With PBEsol, we obtain for In5AlP2As4 [P3m1, #156] a formation energy of -0.21 eV/atom.

With MS-B86bl, we obtain for NaBaNb2O6 [P4/mmm, #123] (remark: doubtful: it includes the strain energy of another functional's geometry) a formation energy of -2.60 eV/atom.